DFT results

crystal & symmetry & system & method & remark & result \\
\hline
V4Mo3 intermetallic & R-3m & - & AM05 & - & N(E) within ~0.2 eV of E_F 0.888 states/eV per atom \\
Y6InSnC2 (yttrium indium tin carbide) & Fm-3m & - & r2SCAN+SOC & - & N(E) within ~0.2 eV of E_F 0.295 states/eV per atom \\
SrPdP (strontium palladium phosphide) & I4_1md & uniaxial [100] strain of -1.5% & DFT-HSE06 & - & N(E) within ~0.2 eV of E_F 0.339 states/eV per atom; E(ε) − E(0) 1.501 meV per atom; uniaxial stress (tension positive) -1.429 GPa \\
yttrium diboride (YB2) & I4/mmm & lattice fixed to that of YC2 & DFT (LDA) & - & N(E) within ~0.2 eV of E_F 0.436 states/eV per atom; mean Fermi speed 6.175 10⁵ m/s \\
γ-TiAl & P4/mmm & - & DFT-r2SCAN & - & N(E) within ~0.2 eV of E_F 1.071 states/eV per atom; mean Fermi speed 2.998 10⁵ m/s \\
BaAuZn2 intermetallic & R3m & - & HISS & - & N(E) within ~0.2 eV of E_F 0.404 states/eV per atom; mean Fermi speed 7.513 10⁵ m/s \\
β-titanium(III) bromide & - & - & optB86b-vdW & doubtful: the average over energy may be far from the value at the Fermi level itself, and can even change the other way & N(E) within ~0.2 eV of E_F 1.049 states/eV per atom \\
Hf2Mn3Ir intermetallic & R-3m & -2% isotropic strain within the (11-20) plane & DFT-PBEsol & not the ground state; doubtful & N(E) within ~0.2 eV of E_F 1.013 states/eV per atom; spin polarization near E_F -5.49 %; highest spin moment of any atom 1.463 μ_B; E(ε) − E(0) -2.210 meV per atom; mean biaxial stress (tension positive) -7.415 GPa \\
In2BNP2 & Cm & -2.25% uniaxial strain along [001], other dimensions held & optPBE-vdW & - & N(E) within ~0.2 eV of E_F 0.037 states/eV per atom; E(ε) − E(0) 4.508 meV per atom; uniaxial stress (tension positive) -3.565 GPa \\
NiNb & P21/m & - & BEEF-vdW & - & N(E) within ~0.2 eV of E_F 1.148 states/eV per atom; mean Fermi speed 2.878 10⁵ m/s \\
Hf3BN & R3m & - & DFT-HSE06 & - & N(E) within ~0.2 eV of E_F 0.464 states/eV per atom \\
Nb4TaMo intermetallic & P-3m1 & - & DFT-HSE06 & - & N(E) within ~0.2 eV of E_F 0.950 states/eV per atom \\
fluorite-type PtSn2 & Fm-3m & +2.4% biaxial strain in the (110) plane & WC & - & N(E) within ~0.2 eV of E_F 0.386 states/eV per atom; mean Fermi speed 8.329 10⁵ m/s \\
RuRh2Ag & P4/mmm & - & DFT (LDA) & - & N(E) within ~0.2 eV of E_F 0.912 states/eV per atom; mean Fermi speed 4.571 10⁵ m/s \\
ordered Mo0.25W0.75N & Amm2 & - & DFT-PBEsol & - & N(E) within ~0.2 eV of E_F 0.503 states/eV per atom; isotropic shear modulus μ (Hill approximation) 176.5 GPa; polycrystalline Young's modulus (Hill) 460.8 GPa; Poisson's ratio (Hill) 0.305; polycrystalline longitudinal sound velocity 6.578 km s⁻¹; speed of sound (shear waves, polycrystal) 3.482 km s⁻¹ \\
V3Se2 (vanadium selenide) & I4/mmm & - & rVV10 & - & N(E) within ~0.2 eV of E_F 0.702 states/eV per atom; isotropic shear modulus μ (Hill approximation) 33.92 GPa; polycrystalline Young's modulus (Hill) 87.49 GPa; elastic stiffness coefficient c11 237.0 GPa; elastic stiffness coefficient c12 73.09 GPa; elastic stiffness coefficient c13 17.28 GPa \\